First-principles data

orthorhombic RhZrTe4 (space group Pmn21, orthorhombic) by PET-MAD, harmonic, on a structure that the potential relaxed and DFT didn't -> lowest Γ-point optical phonon frequency from a machine-learned potential (negative if imaginary) 16 cm-1, highest zone-centre mode wavenumber from an ML force field neglecting LO/TO splitting 221 cm-1, minimum phonon frequency over cell-doubling q-points with a machine-learned interatomic potential (negative values denote imaginary frequencies) 11 cm-1, MLIP minimum phonon frequency ω_min (negative if imaginary, otherwise 0) 0 cm-1, upper limit of the phonon spectrum predicted by an ML potential 224 cm-1, mean phonon frequency ⟨ω⟩ (MLIP) 125 cm-1
monoclinic YBiIrSe5 (space group P21/m, monoclinic) by PET-MAD, harmonic, on a structure that the potential relaxed and DFT didn't -> lowest Γ-point optical phonon frequency from a machine-learned potential (negative if imaginary) 5 cm-1, highest zone-centre mode wavenumber from an ML force field neglecting LO/TO splitting 271 cm-1, minimum phonon frequency over cell-doubling q-points with a machine-learned interatomic potential (negative values denote imaginary frequencies) 2 cm-1, MLIP minimum phonon frequency ω_min (negative if imaginary, otherwise 0) 0 cm-1, upper limit of the phonon spectrum predicted by an ML potential 271 cm-1, mean phonon frequency ⟨ω⟩ (MLIP) 135 cm-1